non-crystalline In–Ga–Zn oxide with [In]:[Ga]:[Zn] = 10:1:1, O atom (neighbours In at 2.15 Å (which has 5 O), In at 2.16 Å (5 O), In at 2.16 Å (4 O), In at 2.52 Å (5 O); 2.48 Å from the defect) at an O vacancy holding one H (charge -1; as H on metal; the missing O was bonded to 3 In and 1 Ga; nearest metals In at 1.8 Å, Ga at 1.9 Å, In at 2.4 Å, In at 2.8 Å and In at 3.4 Å)
functional: r²SCAN
remark: not checked against measurements; a learned potential made the glass; it may ionize in a larger cell; metals trap two of the electrons, and in HSE06 such forms are almost never as stable as charge +1; without the cell's charged background, about 0.2 eV higher per unit of positive charge; with the core hole its sign may differ
initial-state O 1s binding energy relative to the average for oxygen in the defect-free film: -0.07 eV
initial-state oxygen 1s core-electron binding energy minus that of the same atom without the defect: -0.38 eV

non-crystalline In–Ga–Zn oxide with [In]:[Ga]:[Zn] = 1:4:1, O atom (neighbours Ga at 1.92 Å (which has 4 O), Zn at 2.13 Å (4 O), In at 2.14 Å (6 O), In at 2.16 Å (5 O); 3.77 Å from the defect) at an O vacancy holding two H (charge 0; as two H on metals; the missing O was bonded to 2 Ga and 1 Zn; nearest metals Ga at 1.8 Å, Ga at 2.4 Å, Zn at 2.6 Å, Ga at 3.0 Å and Ga at 3.6 Å)
functional: r²SCAN
remark: not checked against measurements; a learned potential made the glass; includes a lasting rearrangement of the glass; with the core hole its sign may differ
initial-state O 1s binding energy relative to the average for oxygen in the defect-free film: 0.53 eV
initial-state oxygen 1s core-electron binding energy minus that of the same atom without the defect: 0.65 eV

amorphous In-Zn oxide (In:Zn = 1:1), O atom (bonded to 3 In and 1 Zn; 2.40 Å from the defect) at interstitial H (charge +1; as a hydroxyl; nearest metals In at 2.6 Å, In at 2.7 Å, In at 2.7 Å, In at 2.8 Å and In at 2.9 Å)
functional: r²SCAN
remark: not checked against measurements; a learned potential made the glass; without the cell's charged background, about 0.2 eV higher per unit of positive charge; with the core hole its sign may differ
initial-state O 1s binding energy relative to the average for oxygen in the defect-free film: -0.10 eV
initial-state oxygen 1s core-electron binding energy minus that of the same atom without the defect: 0.14 eV

non-crystalline In–Ga–Zn oxide with [In]:[Ga]:[Zn] = 5:1:6, O atom (bonded to 2 In and 2 Zn; 3.60 Å from the defect) at interstitial H (charge +1; as a hydroxyl; nearest metals Zn at 2.2 Å, In at 2.5 Å, Zn at 2.5 Å, In at 2.5 Å and In at 2.6 Å)
functional: r²SCAN
remark: not checked against measurements; a learned potential made the glass; without the cell's charged background, about 0.2 eV higher per unit of positive charge; with the core hole its sign may differ
initial-state O 1s binding energy relative to the average for oxygen in the defect-free film: 0.17 eV
initial-state oxygen 1s core-electron binding energy minus that of the same atom without the defect: 0.45 eV

a-In-Ga-O (cation ratio In:Ga = 1:5), O atom (bonded to 3 In and 1 Ga; 3.49 Å from the defect) at an O vacancy holding one H (charge -1; as H on metal; the missing O was bonded to 1 In and 2 Ga; nearest metals Ga at 1.7 Å, In at 1.9 Å, Ga at 2.1 Å, Ga at 3.1 Å and Ga at 3.6 Å)
functional: r²SCAN
remark: not checked against measurements; a learned potential made the glass; metals trap two of the electrons, and in HSE06 such forms are almost never as stable as charge +1; without the cell's charged background, about 0.2 eV higher per unit of positive charge; with the core hole its sign may differ
initial-state O 1s binding energy relative to the average for oxygen in the defect-free film: 0.56 eV
initial-state oxygen 1s core-electron binding energy minus that of the same atom without the defect: -0.38 eV

In₂O₃ in the amorphous phase, O atom (bonded to 4 In; 2.94 Å from the defect) at interstitial H (charge +1; as a hydroxyl; nearest metals In at 2.5 Å, In at 2.6 Å, In at 2.6 Å, In at 3.0 Å and In at 3.4 Å)
functional: r²SCAN
remark: not checked against measurements; a learned potential made the glass; without the cell's charged background, about 0.2 eV higher per unit of positive charge; with the core hole its sign may differ
initial-state O 1s binding energy relative to the average for oxygen in the defect-free film: 0.17 eV
initial-state oxygen 1s core-electron binding energy minus that of the same atom without the defect: 0.29 eV

a-Ga-Zn-O (cation ratio Ga:Zn = 2:1), O atom (bonded to 3 Ga; 2.97 Å from the defect) at an O vacancy (charge +2; the missing O was bonded to 3 Ga; nearest metals Ga at 2.1 Å, Ga at 2.1 Å, Ga at 2.6 Å, Ga at 2.8 Å and Zn at 2.9 Å)
functional: r²SCAN
remark: not checked against measurements; a learned potential made the glass; without the cell's charged background, about 0.2 eV higher per unit of positive charge; with the core hole its sign may differ
initial-state O 1s binding energy relative to the average for oxygen in the defect-free film: 0.25 eV
initial-state oxygen 1s core-electron binding energy minus that of the same atom without the defect: 0.28 eV

non-crystalline In–Ga–Zn oxide with [In]:[Ga]:[Zn] = 1:3:6, O atom (bonded to 4 Zn; 2.82 Å from the defect) at interstitial H (charge -1; as a hydroxyl; nearest metals Zn at 2.4 Å, Ga at 2.4 Å, Ga at 2.6 Å, Ga at 2.8 Å and Zn at 3.1 Å)
functional: r²SCAN
remark: not checked against measurements; a learned potential made the glass; metals trap two of the electrons, and in HSE06 such forms are almost never as stable as charge +1; without the cell's charged background, about 0.2 eV higher per unit of positive charge; with the core hole its sign may differ
initial-state O 1s binding energy relative to the average for oxygen in the defect-free film: 0.10 eV
initial-state oxygen 1s core-electron binding energy minus that of the same atom without the defect: 0.03 eV

a-Ga-Zn-O (cation ratio Ga:Zn = 1:2), O atom (bonded to 4 Zn; 3.39 Å from the defect) at an O vacancy holding one H (charge -1; as H on metal; the missing O was bonded to 4 Zn; nearest metals Zn at 1.7 Å, Zn at 2.0 Å, Zn at 2.3 Å, Zn at 2.7 Å and Zn at 3.3 Å)
functional: r²SCAN
remark: not checked against measurements; a learned potential made the glass; it may ionize in a larger cell; metals trap two of the electrons, and in HSE06 such forms are almost never as stable as charge +1; includes a lasting rearrangement of the glass; without the cell's charged background, about 0.2 eV higher per unit of positive charge; with the core hole its sign may differ
initial-state O 1s binding energy relative to the average for oxygen in the defect-free film: -0.46 eV
initial-state oxygen 1s core-electron binding energy minus that of the same atom without the defect: -0.35 eV

non-crystalline In–Ga–Zn oxide with [In]:[Ga]:[Zn] = 4:1:1, O atom (bonded to 3 In and 1 Zn; 3.00 Å from the defect) at an O vacancy (charge 0; the missing O was bonded to 3 In and 2 Zn; nearest metals In at 1.5 Å, In at 2.3 Å, In at 2.4 Å, Zn at 2.4 Å and Zn at 2.5 Å)
functional: r²SCAN
remark: not checked against measurements; a learned potential made the glass; with the core hole its sign may differ
initial-state O 1s binding energy relative to the average for oxygen in the defect-free film: 0.28 eV
initial-state oxygen 1s core-electron binding energy minus that of the same atom without the defect: 0.21 eV

a-Ga-Zn-O (cation ratio Ga:Zn = 1:1), O atom (bonded to 2 Ga and 1 Zn; 3.76 Å from the defect) at interstitial H (charge +1; as a hydroxyl; nearest metals Ga at 2.4 Å, Ga at 2.5 Å, Zn at 2.8 Å, Zn at 2.8 Å and Ga at 3.0 Å)
functional: r²SCAN
remark: not checked against measurements; a learned potential made the glass; without the cell's charged background, about 0.2 eV higher per unit of positive charge; with the core hole its sign may differ
initial-state O 1s binding energy relative to the average for oxygen in the defect-free film: 0.37 eV
initial-state oxygen 1s core-electron binding energy minus that of the same atom without the defect: 0.18 eV

a-Ga-Zn-O (cation ratio Ga:Zn = 5:1), O atom (bonded to 3 Ga; 2.63 Å from the defect) at interstitial H (charge -1; as H on metal; nearest metals Ga at 1.5 Å, Ga at 2.4 Å, Ga at 2.6 Å, Ga at 3.0 Å and Ga at 3.1 Å)
functional: r²SCAN
remark: not checked against measurements; a learned potential made the glass; usually not the lowest form at this charge; without the cell's charged background, about 0.2 eV higher per unit of positive charge; with the core hole its sign may differ
initial-state O 1s binding energy relative to the average for oxygen in the defect-free film: -0.37 eV
initial-state oxygen 1s core-electron binding energy minus that of the same atom without the defect: -0.02 eV

InGaZnO₄ in the amorphous phase, O atom (bonded to 1 In, 2 Ga and 1 Zn; to 1 In, 2 Ga and 2 Zn without the defect; 3.96 Å from the defect) at an O vacancy with one H 2.3 Å away (charge -1; as H on metal; the missing O was bonded to 3 In and 1 Ga; the metals nearest to the vacant site are In at 1.9 Å, In at 1.9 Å, Ga at 2.1 Å, In at 2.6 Å and Ga at 3.6 Å)
functional: r²SCAN
remark: not checked against measurements; a learned potential made the glass; it may ionize in a larger cell; metals trap two of the electrons, and in HSE06 such forms are almost never as stable as charge +1; without the cell's charged background, about 0.2 eV higher per unit of positive charge; with the core hole its sign may differ
initial-state O 1s binding energy relative to the average for oxygen in the defect-free film: 0.09 eV
initial-state oxygen 1s core-electron binding energy minus that of the same atom without the defect: 0.18 eV

a-In-Ga-O (cation ratio In:Ga = 1:2), O atom (bonded to 1 In and 3 Ga; 3.09 Å from the defect) at an O vacancy (charge +2; the missing O was bonded to 2 In and 1 Ga; nearest metals Ga at 2.0 Å, In at 2.1 Å, In at 2.5 Å, In at 3.0 Å and In at 3.2 Å)
functional: r²SCAN
remark: not checked against measurements; a learned potential made the glass; without the cell's charged background, about 0.2 eV higher per unit of positive charge; with the core hole its sign may differ
initial-state O 1s binding energy relative to the average for oxygen in the defect-free film: 0.20 eV
initial-state oxygen 1s core-electron binding energy minus that of the same atom without the defect: 0.09 eV

non-crystalline In–Ga–Zn oxide with [In]:[Ga]:[Zn] = 2:3:1, O atom (bonded to 1 In, 2 Ga and 1 Zn; 2.58 Å from the defect) at an O vacancy (charge 0; the missing O was bonded to 2 In, 1 Ga and 1 Zn; nearest metals In at 1.9 Å, Ga at 2.2 Å, Zn at 2.4 Å, In at 2.8 Å and Ga at 3.5 Å)
functional: r²SCAN
remark: not checked against measurements; a learned potential made the glass; with the core hole its sign may differ
initial-state O 1s binding energy relative to the average for oxygen in the defect-free film: 0.35 eV
initial-state oxygen 1s core-electron binding energy minus that of the same atom without the defect: 0.34 eV

a-In-Ga-O (cation ratio In:Ga = 2:1), O atom (bonded to 2 In and 1 Ga; 2.85 Å from the defect) at interstitial H (charge -1; as H on metal; nearest metals In at 1.8 Å, In at 2.0 Å, Ga at 2.4 Å, Ga at 3.3 Å and Ga at 3.6 Å)
functional: r²SCAN
remark: not checked against measurements; a learned potential made the glass; usually not the lowest form at this charge; without the cell's charged background, about 0.2 eV higher per unit of positive charge; with the core hole its sign may differ
initial-state O 1s binding energy relative to the average for oxygen in the defect-free film: -0.40 eV
initial-state oxygen 1s core-electron binding energy minus that of the same atom without the defect: -0.14 eV

amorphous In-Ga-Zn oxide (In:Ga:Zn = 1:1:4), O atom (bonded to 1 Ga and 3 Zn; 3.27 Å from the defect) at interstitial H (charge -1; as H on metal; nearest metals Zn at 1.6 Å, Ga at 2.2 Å, Ga at 2.6 Å, Ga at 3.0 Å and Zn at 3.1 Å)
functional: r²SCAN
remark: not checked against measurements; a learned potential made the glass; usually not the lowest form at this charge; includes a lasting rearrangement of the glass; without the cell's charged background, about 0.2 eV higher per unit of positive charge; with the core hole its sign may differ
initial-state O 1s binding energy relative to the average for oxygen in the defect-free film: 0.08 eV
initial-state oxygen 1s core-electron binding energy minus that of the same atom without the defect: 0.11 eV

non-crystalline In–Ga–Zn oxide with [In]:[Ga]:[Zn] = 1:2:1, O atom (bonded to 2 Ga and 1 Zn; 3.20 Å from the defect) at an O vacancy holding one H (charge +1; as H on metal; the missing O was bonded to 1 In, 1 Ga and 1 Zn; nearest metals Zn at 2.0 Å, Ga at 2.0 Å, In at 2.9 Å, Ga at 3.1 Å and Ga at 3.2 Å)
functional: r²SCAN
remark: not checked against measurements; a learned potential made the glass; without the cell's charged background, about 0.2 eV higher per unit of positive charge; with the core hole its sign may differ
initial-state O 1s binding energy relative to the average for oxygen in the defect-free film: 0.40 eV
initial-state oxygen 1s core-electron binding energy minus that of the same atom without the defect: 0.26 eV

amorphous In-Zn oxide (In:Zn = 1:2), O atom (bonded to 2 In and 2 Zn; 2.85 Å from the defect) at interstitial H (charge +1; as a hydroxyl; nearest metals Zn at 2.4 Å, Zn at 2.5 Å, In at 2.7 Å, In at 2.7 Å and Zn at 3.0 Å)
functional: r²SCAN
remark: not checked against measurements; a learned potential made the glass; without the cell's charged background, about 0.2 eV higher per unit of positive charge; with the core hole its sign may differ
initial-state O 1s binding energy relative to the average for oxygen in the defect-free film: -0.02 eV
initial-state oxygen 1s core-electron binding energy minus that of the same atom without the defect: 0.10 eV

a-In-Ga-O (cation ratio In:Ga = 1:1), O atom (bonded to 4 In; to 5 In without the defect; 3.68 Å from the defect) at an O vacancy holding one H (charge -1; as H on metal; the missing O was bonded to 3 In and 1 Ga; nearest metals Ga at 1.9 Å, In at 2.4 Å, In at 2.6 Å, In at 2.7 Å and In at 3.1 Å)
functional: r²SCAN
remark: not checked against measurements; a learned potential made the glass; it may ionize in a larger cell; metals trap two of the electrons, and in HSE06 such forms are almost never as stable as charge +1; includes a lasting rearrangement of the glass; without the cell's charged background, about 0.2 eV higher per unit of positive charge; with the core hole its sign may differ
initial-state O 1s binding energy relative to the average for oxygen in the defect-free film: 0.24 eV
initial-state oxygen 1s core-electron binding energy minus that of the same atom without the defect: 0.04 eV

a-Ga-Zn-O (cation ratio Ga:Zn = 1:5), O atom (bonded to 4 Zn; 3.04 Å from the defect) at interstitial H (charge -1; as H on metal; nearest metals Zn at 1.6 Å, Zn at 1.7 Å, Zn at 2.4 Å, Zn at 2.4 Å and Zn at 3.0 Å)
functional: r²SCAN
remark: not checked against measurements; a learned potential made the glass; usually not the lowest form at this charge; without the cell's charged background, about 0.2 eV higher per unit of positive charge; with the core hole its sign may differ
initial-state O 1s binding energy relative to the average for oxygen in the defect-free film: 0.13 eV
initial-state oxygen 1s core-electron binding energy minus that of the same atom without the defect: -0.05 eV

non-crystalline In–Ga–Zn oxide with [In]:[Ga]:[Zn] = 2:1:3, O atom (of a hydroxyl; neighbours Zn at 2.05 Å (which has 4 O), In at 2.16 Å (5 O), In at 2.51 Å (6 O); H at 0.988 Å; 0.99 Å from the defect) at two interstitial H from a split H2 (charge 0; as one H on metal and a hydroxyl; the metals nearest to either H are Zn at 1.7 Å, Zn at 1.8 Å, Zn at 2.2 Å, In at 2.6 Å and In at 2.8 Å)
functional: r²SCAN
remark: not checked against measurements; a learned potential made the glass; with the core hole its sign may differ
initial-state O 1s binding energy relative to the average for oxygen in the defect-free film: 1.06 eV
initial-state oxygen 1s core-electron binding energy minus that of the same atom without the defect: 1.41 eV

amorphous In-Zn oxide (In:Zn = 1:3), O atom (bonded to 1 In and 3 Zn; 3.50 Å from the defect) at an O vacancy holding two H (charge +2; as one H on metal and a hydroxyl; the missing O was bonded to 1 In and 3 Zn; nearest metals In at 1.9 Å, Zn at 2.2 Å, Zn at 2.2 Å, Zn at 2.3 Å and In at 3.3 Å)
functional: r²SCAN
remark: not checked against measurements; a learned potential made the glass; without the cell's charged background, about 0.2 eV higher per unit of positive charge; with the core hole its sign may differ
initial-state O 1s binding energy relative to the average for oxygen in the defect-free film: -0.02 eV
initial-state oxygen 1s core-electron binding energy minus that of the same atom without the defect: -0.11 eV

non-crystalline In–Ga–Zn oxide with [In]:[Ga]:[Zn] = 5:1:3, O atom (bonded to 2 In, 1 Ga and 1 Zn; 2.79 Å from the defect) at an O vacancy with one H 3.8 Å away (charge -1; as H on metal; the missing O was bonded to 1 Ga and 2 Zn; the metals nearest to the vacant site are In at 1.6 Å, In at 1.8 Å, Zn at 1.9 Å, Zn at 3.5 Å and In at 3.6 Å)
functional: r²SCAN
remark: not checked against measurements; a learned potential made the glass; it may ionize in a larger cell; metals trap two of the electrons, and in HSE06 such forms are almost never as stable as charge +1; without the cell's charged background, about 0.2 eV higher per unit of positive charge; with the core hole its sign may differ
initial-state O 1s binding energy relative to the average for oxygen in the defect-free film: -0.01 eV
initial-state oxygen 1s core-electron binding energy minus that of the same atom without the defect: 0.03 eV